transition-state theory on rev-vdW-DF2//r2SCAN+rVV10 gives the reaction MoO2Cl2 → MoOCl2* + O* at a full inhibitor layer of CF3C2H4SH (bound by CF3C2H4SH → C3H4SF3* + ½ H2; 5.9 per nm²) on bare Mo(110) (1.54 nm² cell, gas at 10 Pa) (remark: not checked against measurements; from a constrained structure, not a true saddle; its electronic state is in doubt; the final products' energy is unknown; the top may be a constrained point on the way into the layer; with estimated vibrations) a base-10 logarithm of the per-site net rate in s⁻¹ at 250 °C, assuming no competing reactions of -39.9, a base-10 logarithm of the per-site net rate in s⁻¹ at 400 °C, assuming no competing reactions of -31.2 and a base-10 logarithm of the per-site net rate in s⁻¹ at 550 °C, assuming no competing reactions of -25.6.
transition-state theory on rev-vdW-DF2//r2SCAN+rVV10 predicts that the reaction Hf(NMe2)4 → C8H23HfN4* + H* (by C-H scission; Hf(NMe2)4 = tetrakis(dimethylamido)hafnium) at a full inhibitor layer of butyl(dimethylamino)dimethylsilane (bound by SiMe2(nBu)(NMe2) → SiC8H20N* + ½ H2; 1.9 per nm²), less one molecule per cell, on clean Ru(0001) surface (1.57 nm² cell, gas at 10 Pa) (remark: not checked against measurements; a higher saddle may lie on the way; an unconfirmed saddle; no path to this product was searched; the inhibitors move aside, over an unknown barrier; with estimated vibrations) has a base-10 logarithm of the per-site net rate in s⁻¹ at 150 °C, assuming no competing reactions of 4.1, a base-10 logarithm of the per-site net rate in s⁻¹ at 250 °C, assuming no competing reactions of 4.1 and a base-10 logarithm of the per-site net rate in s⁻¹ at 350 °C, assuming no competing reactions of 4.0.